First-principles data

Calculations on a He interstitial in orthorhombic W2C with PBEsol yield an E_bind (single He interstitial) of -4.62 eV, a V(host + one He atom) − V(host) of 4.8 Å^3 and a total magnetic moment of the cell with one extra He atom relative to the pristine cell of 0.00 μB.

Calculations on the (001) surface of palladium tin selenide Pd5SnSe2 [I4/mmm] with r²SCAN yield a work function Φ of 5.03 eV.